Simulation summary

At the PBE0-D3(BJ) level, gaseous [Sc(NHMe)3]2 shows a shortest Sc-N distance (centre to ligand) of 1.998 Å, a longest Sc-N distance (centre to ligand) of 2.200 Å, an intrinsic atomic orbital charge on the central Sc of 1.32 e, a Bader charge on the central Sc of 1.99 e and a distance between the two central atoms of 3.251 Å.